Simulation summary

Q: What does DFT (PBEsol) give for O(i)[0] in Hf2GaN (P6_3/mmc, no. 194) (vs. pure elements, 32 atoms/cell)?
A: The formation energy is -2.80 eV.

Q: What does SevenNet-0 (machine-learned potential) give for Ni(Rh)[0] in NiRh2Al3 (P-3m1, no. 164) (vs. pure elements, 36 atoms/cell)?
A: The formation energy is 0.97 eV.

Task: estimate the HSE06 hybrid DFT result for N(i)[0] in Pd5CuSn2 (Pbam, no. 55) (vs. pure elements, 32 atoms/cell) (remark: doubtful: it includes the strain energy of another functional's geometry).
Answer: formation energy 3.62 eV

Task: estimate the DFT (PBEsol) result for a neutral Ti-on-Hf antisite in HfTi5N6 (P4/mmm) (48-atom cell, from the pure elements).
Answer: formation energy -0.33 eV

Q: What does DFT (PBEsol) give for Va(Ni)[0] in Co3Ni3Cu (P6_3/m, no. 176) (vs. pure elements, 28 atoms/cell)?
A: The formation energy is 1.75 eV.

Task: estimate the HSE06 hybrid DFT result for a neutral Ti vacancy in TiMnO4 (P2/c) (24-atom cell, from the pure elements) (remark: not the ground state; doubtful: it includes the strain energy of another functional's geometry).
Answer: formation energy 15.40 eV

Task: estimate the r²SCAN+SOC result for Va(Te)[0] (8-fold site) in Y7Au2Te2 (Imm2, no. 44) (vs. pure elements, 33 atoms/cell).
Answer: formation energy 4.44 eV

Task: estimate the HSE06 hybrid DFT result for Va(Ga)[0] in V6IrGa (Pm-3, no. 200) (vs. pure elements, 32 atoms/cell) (remark: doubtful: it includes the strain energy of another functional's geometry).
Answer: formation energy 4.52 eV

Task: estimate the DFT-LDA result for Va(In)[0] (5-fold site) in a sheet of BiIn3Te6 (vs. pure elements, 40 atoms/cell) (remark: doubtful: it includes the strain energy of another functional's geometry).
Answer: formation energy 1.69 eV

Q: What does HSE06 hybrid DFT give for Va(Sb)[0] (site 2 of 4) in In4GaAsSb4 (R3m, no. 160) (vs. pure elements, 30 atoms/cell) (remark: doubtful: it includes the strain energy of another functional's geometry)?
A: The formation energy is 2.64 eV.

Task: estimate the vdW-DF2 result for Ge(Al)[0] in La3RhAl3Ge2 (P31m, no. 157) (vs. pure elements, 27 atoms/cell) (remark: doubtful: it includes the strain energy of another functional's geometry).
Answer: formation energy 0.57 eV

Task: estimate the HSE06 hybrid DFT result for Va(Au)[0] in NiAuCu2Zn4 (R-3m, no. 166) (vs. pure elements, 32 atoms/cell) (remark: doubtful: it includes the strain energy of another functional's geometry).
Answer: formation energy 0.59 eV

Task: estimate the DFT (PBEsol) result for Va(Zn)[0] in YZnGa5 (P4/mmm, no. 123) (vs. pure elements, 28 atoms/cell).
Answer: formation energy -0.02 eV

Q: What does r2SCAN meta-GGA give for N(i)[0] in Zr6CN (P-31c, no. 163) (vs. pure elements, 32 atoms/cell)?
A: The formation energy is -3.84 eV.

Q: What does r2SCAN meta-GGA give for N(i)[0] in Pt3Cu (C2/m, no. 12) (Pt-rich limit, 36-atom supercell)?
A: The formation energy is 2.49 eV.

Task: estimate the DFT (PBEsol) result for Se(S)[0] (site 7 of 7) in Cd5Zn3S7Se (P3m1, no. 156) (vs. pure elements, 48 atoms/cell).
Answer: formation energy 0.18 eV

Task: estimate the SevenNet-l3i5 (machine-learned potential) result for Ag(In)[0] (4-fold site) in Sr2Ag4In3Al (P-4m2, no. 115) (vs. pure elements, 30 atoms/cell).
Answer: formation energy 0.49 eV

Q: What does MS0 give for Va(Ga)[0] (4-fold site) in BaPtGa3 (I4mm, no. 107) (vs. pure elements, 25 atoms/cell) (remark: doubtful: it includes the strain energy of another functional's geometry)?
A: The formation energy is 1.51 eV.

Q: What does PET-OMat-S (machine-learned potential) give for He(i)[0] in Ti6NbBi (Amm2, no. 38) (vs. pure elements, 32 atoms/cell)?
A: The formation energy is 1.27 eV.

Q: What does DFT (PBEsol) give for Va(Cu)[0] (site 2 of 3) in Cu2O3 (copper(III) oxide) (Cmmm, no. 65) (Cu-rich limit, 30-atom supercell) (remark: doubtful)?
A: The formation energy is 3.71 eV.

Task: estimate the DFT (PBEsol) result for Va(Ge)[0] in Mg2GaGe (P2_1/m, no. 11) (vs. pure elements, 32 atoms/cell).
Answer: formation energy 0.99 eV

Q: What does optB86b-vdW give for Va(Ga)[0] (next to 1 Fe, 9 Ga and 1 Mn) in MnFeGa12 (Amm2, no. 38) (vs. pure elements, 28 atoms/cell) (remark: doubtful: it includes the strain energy of another functional's geometry)?
A: The formation energy is -0.35 eV.

Task: estimate the HSE06 hybrid DFT result for a neutral Br vacancy in FrHClBr (Pm) (32-atom cell, from the pure elements) (remark: doubtful: it includes the strain energy of another functional's geometry).
Answer: formation energy 3.52 eV

Task: estimate the r2SCAN meta-GGA result for In(Ni)[0] (next to 8 Ni and 4 V) in VNi6In (P4/mmm, no. 123) (vs. pure elements, 32 atoms/cell).
Answer: formation energy 1.58 eV

Q: What does MS-PBEl give for Va(Y)[0] (14-fold site) in Y3AlN (Cmcm, no. 63) (vs. pure elements, 30 atoms/cell) (remark: doubtful: it includes the strain energy of another functional's geometry)?
A: The formation energy is 2.71 eV.

Task: estimate the r²SCAN+D3(BJ) result for Va(Se)[0] (site 2 of 3) in a sheet of HfSeTe (vs. pure elements, 27 atoms/cell).
Answer: formation energy 3.93 eV

Task: estimate the r²SCAN+rVV10 result for a neutral O interstitial in TaCr3Al2C2 (P3m1) (32-atom cell, from the pure elements).
Answer: formation energy -2.42 eV

Task: estimate the DFT (PBEsol) result for Li(i)[0] in Ba2ZrSnO6 (Fm-3m, no. 225) (vs. pure elements, 40 atoms/cell) (remark: doubtful: the cell isn't fully relaxed).
Answer: formation energy 2.63 eV

Task: estimate the HSE06 hybrid DFT result for Va(O)[0] (site 3 of 8) in SrCa3Sn4O12 (Pm, no. 6) (vs. pure elements, 40 atoms/cell).
Answer: formation energy 4.60 eV

Task: estimate the SOGGA result for H(i)[0] in Ti6RuCu5 (Cm, no. 8) (vs. pure elements, 36 atoms/cell) (remark: doubtful: it includes the strain energy of another functional's geometry).
Answer: formation energy -0.83 eV

Task: estimate the r2SCAN meta-GGA result for He(i)[0] in Sr2AuAg3Al4 (P-4m2, no. 115) (vs. pure elements, 30 atoms/cell).
Answer: formation energy 1.45 eV

Q: What does r²SCAN+rVV10 give for Cu(Fe)[0] in AgCuFe2O4 (P-6m2, no. 187) (vs. pure elements, 32 atoms/cell) (remark: doubtful: it includes the strain energy of another functional's geometry)?
A: The formation energy is 2.34 eV.